| formula | space group | system | theory | remark | result |
|---|---|---|---|---|---|
| HfVSi4C6 | Cm, monoclinic | - | MACE-MPA-0 (machine-learned potential) | - | formation energy -0.03 eV per atom |
| MgLa2 | I4/mmm, tetragonal | P = 1.5 GPa | r²SCAN | - | density of states within about 0.2 eV of the Fermi level 1.073 states/eV per atom; mean Fermi velocity 3.730 10⁵ m/s |
| Ge5SnSe4Te2 | Pmm2 | - | LDA | - | volume 23.7 Å³ per atom |
| Nb3B4 | Immm, orthorhombic | +4.5% shear deformation between [010] and [100] | r²SCAN | - | mean distance to the nearest neighbour 2.058 Å; shortest distance from B to its first shell of neighbours 1.811 Å; longest distance from B to its first shell of neighbours 1.840 Å |
| RbKC2O2 | Cmcm | +3% uniaxial strain along [010], other dimensions held | HSE | - | calculated smallest direct gap 3.284 eV; energy relative to the unstrained cell 3.035 meV/atom; uniaxial stress, positive in tension 1.943 GPa |
| Co2Pd2Pt | I4mm, tetragonal | keeping the Co2Pd2Ni lattice | GGA-PBEsol | - | mean distance to the nearest neighbour 2.480 Å; mean distance from the Pt site to its 12 nearest neighbours 2.627 Å |
| BaPdF5 | Immm, orthorhombic | - | GGA-PBEsol | - | formation energy -2.43 eV per atom |
| Ag2SiSeTe2 | Cmc21, orthorhombic | biaxial ε∥ = +0.8%, (100) plane | PBE0 | - | calculated band gap 1.65 eV |
| Nb4MoGa | P4/mcc | - | r²SCAN | - | density of states within about 0.4 eV of the Fermi level 1.008 states/eV per atom |
| Ba3SrMg2Si4O14 | Cm | +3% uniaxial strain along [010] | rigid-ion Morse (force field) | - | energy relative to the unstrained cell 4.261 meV/atom; uniaxial stress, positive in tension 2.982 GPa |
| NiPtAu2Ag4 | Pm, monoclinic | biaxial ε∥ = +3%, (001) plane | EAM (force field) | - | volume 16.4 Å³ per atom |
| C7H8N4Te | P21 | -2% biaxial strain in the (010) plane | mBEEF | doubtful | mean electron effective mass 5.12 electron masses |
| SrCaZn2Cl8 | I-4 | - | HSE | - | onset of strong absorption (10 per μm) 6.475 eV; reflectance at 589 nm 7.915 %; refractive index at 589 nm 1.783; extinction coefficient at 589 nm 0.000; refractive index at 193 nm 2.290; extinction coefficient at 193 nm 0.114 |
| CoNi3Ge2 | P4mm | - | GGA-PBEsol | - | density of states within about 0.2 eV of the Fermi level 0.657 states/eV per atom |
| Ni2AgIn2 | P3m1, trigonal | - | r2SCAN+rVV10 | - | volume 16.7 Å³ per atom |
| Pt3Ni2CuAl6 | Cmmm, orthorhombic | biaxial ε∥ = -2.25%, (001) plane | r²SCAN | - | volume 13.3 Å³ per atom |
| alpha-silver antimony sulfide | C2/c, monoclinic | relaxed from the Cc phase | PET-OMat-S (machine-learned potential) | - | energy relative to the C2/c structure -0.350 meV/atom |
| Ta2Ni7 | C2/m, monoclinic | - | MGGAC | - | density of states within about 0.2 eV of the Fermi level 0.657 states/eV per atom |
| IrCo3 | Pm-3m, cubic | keeping the IrPd3 lattice | rMS-RPBEl | - | mean Fermi velocity 3.278 10⁵ m/s; spin polarisation near the Fermi level -49.49 %; largest spin moment on one atom 2.141 μB |
| Hg2NI | P63/mmc | on the lattice of Hg2NBr | r²SCAN | - | calculated band gap 1.07 eV |
| cubic spinel zinc gallate | - | under uniaxial strain of +1.6% in the [001] direction | LDA | - | mean electron effective mass 0.24 electron masses |
| Ruddlesden-Popper strontium orthotitanate | - | - | WC | - | hole mass (harmonic mean over directions) 1.483 m_e |
| Co2Ga2Sn | P-3m1, trigonal | - | GGA-PBEsol | - | density 8.523 g/cm³; mean distance to the nearest neighbour 2.406 Å; lattice constant a 4.173 Å; lattice constant c 4.858 Å; mean distance from the Co site to its 11 nearest neighbours 2.605 Å |
| Hf2CrNi | P4/mmm, tetragonal | - | OFR2 | - | volume 15.7 Å³ per atom |